r²SCAN on r²SCAN+rVV10 geometries predicts that the 180° polarization domain wall on (11-20) in wurtzite-structure Al0.583Sc0.417N (armchair inversion domain boundary, single random configuration of 240 sites) (remark: not checked against measurements) has a wall energy of 176 mJ/m² and a mean barrier for the wall to move one step, held flat of 141 mJ/m².